| formula | symmetry | case | functional | result |
|---|---|---|---|---|
| B2 CuZr | - | - | DFT-LDA | density of states within about 0.2 eV of the Fermi level 1.302 states/eV per atom; mean Fermi velocity 3.158 10⁵ m/s |
| CrRh3 | No. 221 | +2.4% uniaxial strain along [111] | GGA-PBEsol | density of states within about 0.2 eV of the Fermi level 0.939 states/eV per atom; mean Fermi velocity 4.809 10⁵ m/s; spin polarisation near the Fermi level 38.52 %; largest spin moment on one atom 1.737 μB; energy relative to the unstrained cell 11.52 meV/atom; uniaxial stress, positive in tension 11.70 GPa |
| YB6 | No. 221 | +2% biaxial strain in the (110) plane | DFT-LDA | density of states within about 0.2 eV of the Fermi level 0.121 states/eV per atom; energy relative to the unstrained cell 6.908 meV/atom; mean in-plane stress, positive in tension 6.086 GPa |
| LaZrP2 | No. 166 | - | HSE | density of states within about 0.2 eV of the Fermi level 0.330 states/eV per atom; mean Fermi velocity 7.333 10⁵ m/s |
| La3Pd2Ge2 | No. 71 | - | HSE | density of states within about 0.2 eV of the Fermi level 0.593 states/eV per atom |
| TaCo6Cu | P4/mmm | +1% uniaxial strain along [001] | GGA-PBEsol | density of states within about 0.2 eV of the Fermi level 1.041 states/eV per atom; spin polarisation near the Fermi level -81.94 %; largest spin moment on one atom 1.706 μB; energy relative to the unstrained cell 0.625 meV/atom; uniaxial stress, positive in tension 1.853 GPa |
| Cu4Rh | No. 87 | - | DFT-LDA | density of states within about 0.2 eV of the Fermi level 0.500 states/eV per atom |
| Sc3TaCo4 | No. 123 | +1% biaxial strain in the (001) plane | DFT-LDA | density of states within about 0.2 eV of the Fermi level 0.948 states/eV per atom |